Computed values

Crystal & Symmetry & System & experiment & Method & Result \\
\hline
strontium hafnate & #221 & P = 20 GPa & - & DFT-PBEsol & softest optical mode frequency at q = 0 (negative if unstable) 32.16 cm^-1; average high-frequency dielectric constant 4.445; zero-frequency electronic refractive index (directional average) 2.108; extraordinary minus ordinary refractive index 0.000 \\
Fe2CoPt2Ir3 & #25 & - & - & PET-OMat-S (machine-learned potential) & softest optical mode frequency at q = 0 (negative if unstable) 87.23 cm^-1 \\
CdZnS2 & P3m1 & - & - & PBE+D4 & softest optical mode frequency at q = 0 (negative if unstable) 50.54 cm^-1 \\
Cs2AgAlI6 & #123 & - & - & PET-OMAD-S (machine-learned potential) & softest optical mode frequency at q = 0 (negative if unstable) -141.2 cm^-1 \\
SrTiO3 & Amm2 & +1.6% uniaxial strain along [100], other dimensions held & unstrained SrTiO3 (Pm-3m): electronic permittivity = 6.1 (refractive index squared), refractive index = 2.409 (single crystal, at 589 nm) & DFT-PBEsol & softest optical mode frequency at q = 0 (negative if unstable) -146.6 cm^-1; average high-frequency dielectric constant 6.248; zero-frequency electronic refractive index (directional average) 2.500 \\
TiLi2Al & #225 & - & - & DFT-PBEsol & softest optical mode frequency at q = 0 (negative if unstable) 240.6 cm^-1 \\
Mg2CdZnO4 & #123 & biaxially strained by +3% in the (001) plane & - & SevenNet-l3i5 (machine-learned potential) & softest optical mode frequency at q = 0 (negative if unstable) -63.83 cm^-1 \\
YLaSi2O7 & #5 & - & - & DFT-PBE & softest optical mode frequency at q = 0 (negative if unstable) 63.53 cm^-1 \\
SiGe & P-6m2 & +2% uniaxial strain along [11-20] & - & GFN1-xTB (tight binding) & softest optical mode frequency at q = 0 (negative if unstable) 62.63 cm^-1 \\
HgPbBi2 & #156 & - & - & PET-MAD-S 1.6 (machine-learned potential) & softest optical mode frequency at q = 0 (negative if unstable) 18.23 cm^-1 \\
PbSnP2 & R3m & +4.5% biaxial strain in the (0001) plane, other dimensions held & - & PET-MAD-S 1.6+D3(BJ) (machine-learned potential) & softest optical mode frequency at q = 0 (negative if unstable) 38.83 cm^-1 \\
Ca2ZrTiO6 & #87 & - & - & rigid-ion Morse (force field) & softest optical mode frequency at q = 0 (negative if unstable) -138.6 cm^-1 \\